Calculated properties

Q: What does PET-OMAD-S (machine-learned potential) give for Pb2IrCa in Cmcm (ε_biax = +1% in the (001) plane)?
A: The strain-induced change in total energy is 1.014 meV per atom and the average in-plane normal stress (+ tensile, − compressive) is 0.654 GPa.

Q: What does PET-OMat-S (machine-learned potential) give for CuYSTe in P21/c (shear strain of +0.75% between the [010] and [100] directions)?
A: The strain-induced change in total energy is 0.103 meV per atom and the τ_shear is 0.208 GPa.

Task: estimate the MACE-MPA-0 (machine-learned potential) result for ilmenite-type VCuO3 in R-3 (+3% uniaxial deformation along [0001]).
Answer: strain-induced change in total energy 4.867 meV per atom and uniaxial stress (+ tensile, − compressive) 4.758 GPa

Task: estimate the DFT (r2SCAN) result for Au3Ta2 in I4/mmm (uniaxial ε_[100] = +2%, ε⊥ = 0) (remark: doubtful).
Answer: strain-induced change in total energy 6.550 meV per atom

Task: estimate the MEAM (force field) result for FeCo7 in Fm-3m (+2% biaxial strain in the (001) plane, other dimensions held).
Answer: strain-induced change in total energy 11.78 meV per atom and average in-plane normal stress (+ tensile, − compressive) 8.035 GPa

Q: What does DFT (PBEsol) give for Ba3SrNi4O8 in Imm2 (-0.5% uniaxial strain along [001])?
A: The strain-induced change in total energy is 0.188 meV per atom and the uniaxial stress (+ tensile, − compressive) is -0.674 GPa.

Q: What does vdW-DF-C09 give for LaTlSeTe in P-6m2 (-1.6% biaxial strain in the (0001) plane)?
A: The strain-induced change in total energy is 3.233 meV per atom and the average in-plane normal stress (+ tensile, − compressive) is -0.987 GPa.

Task: estimate the rigid-ion Morse (force field) result for ordered Mg0.125Zn0.875O in Cm (ε_biax = -1.6% in the (100) plane).
Answer: strain-induced change in total energy 3.427 meV per atom and average in-plane normal stress (+ tensile, − compressive) -2.927 GPa

Task: estimate the DFT (PBEsol) result for Al3Sc2BN6 in R3 (ε_biax = +2% in the (0001) plane).
Answer: strain-induced change in total energy 7.147 meV per atom and average in-plane normal stress (+ tensile, − compressive) 5.329 GPa

Task: estimate the DFT (PBEsol) result for PbMg3SrN4 in Cm (+3% uniaxial deformation along [001]).
Answer: strain-induced change in total energy 3.033 meV per atom and uniaxial stress (+ tensile, − compressive) 2.365 GPa

Task: estimate the DFT (PBEsol) result for corundum-type divanadium trioxide in R-3c (ε_biax = -1% in the (11-20) plane) (remark: doubtful).
Answer: strain-induced change in total energy 2.639 meV per atom and average in-plane normal stress (+ tensile, − compressive) -4.200 GPa

Task: estimate the EAM (force field) result for Pd8W in I4/mmm (shear strain of +3.6% between the [100] and [001] directions).
Answer: strain-induced change in total energy 3.752 meV per atom and τ_shear 2.215 GPa

Task: estimate the rVV10 result for Sc6SnTe10 in R-3m (+3% (0001) biaxial strain, out-of-plane dimension fixed) (remark: doubtful: two programs disagree under rVV10).
Answer: strain-induced change in total energy 14.68 meV per atom

Task: estimate the DFT (PBEsol) result for monoclinic lanthanum orthoniobate (shear strain of +0.75% between the [100] and [010] directions).
Answer: strain-induced change in total energy 0.110 meV per atom and τ_shear 0.346 GPa

Task: estimate the rev-vdW-DF2 result for WSSe in P3m1 (ε_biax = -0.75% in the (0001) plane).
Answer: strain-induced change in total energy 1.851 meV per atom and average in-plane normal stress (+ tensile, − compressive) -1.964 GPa

Q: What does DFT (r2SCAN) give for Rh3Cr in Pm-3m (+2% (001) biaxial strain, out-of-plane dimension fixed) (remark: doubtful)?
A: The strain-induced change in total energy is 16.02 meV per atom and the average in-plane normal stress (+ tensile, − compressive) is 9.017 GPa.

Task: estimate the DFT (PBEsol) result for ZrSiO4 in I41/amd (+1% biaxial strain in the (110) plane).
Answer: strain-induced change in total energy 2.110 meV per atom and average in-plane normal stress (+ tensile, − compressive) 3.129 GPa

Task: estimate the MEAM (force field) result for Fe3Mn in R-3m (-1.2% uniaxial deformation along [0001]).
Answer: strain-induced change in total energy 1.565 meV per atom and uniaxial stress (+ tensile, − compressive) -3.569 GPa

Task: estimate the vdW-DF-C09 result for Li2RbCsBr4 in Imm2 (shear strain of +3.6% between the [100] and [010] directions).
Answer: strain-induced change in total energy 0.542 meV per atom and τ_shear 0.153 GPa

Task: estimate the MACE-MPA-0 (machine-learned potential) result for Cu3Pt2Co2 in C2/m (ε_biax = +0.75% in the (001) plane).
Answer: strain-induced change in total energy 1.287 meV per atom and average in-plane normal stress (+ tensile, − compressive) 2.102 GPa

Task: estimate the r²SCAN+rVV10 result for 2H-MoTe2 in P63/mmc (+4.5% shear strain between [1-100] and [0001]).
Answer: strain-induced change in total energy 2.802 meV per atom and τ_shear 0.715 GPa

Task: estimate the rev-vdW-DF2 result for TiHfS3Se in Pm (+1.5% (100) biaxial strain, out-of-plane dimension fixed).
Answer: strain-induced change in total energy 4.149 meV per atom and average in-plane normal stress (+ tensile, − compressive) 2.278 GPa

Task: estimate the BEEF-vdW result for SnIn5Sb2AsTe in P1 (ε_biax = +1% in the (001) plane).
Answer: strain-induced change in total energy 1.157 meV per atom and average in-plane normal stress (+ tensile, − compressive) 0.514 GPa

Task: estimate the PET-MAD-S 1.6 (machine-learned potential) result for ZrScP2 in R-3m (uniaxial ε_[0001] = +2.4%, ε⊥ = 0).
Answer: strain-induced change in total energy 5.191 meV per atom and uniaxial stress (+ tensile, − compressive) 3.705 GPa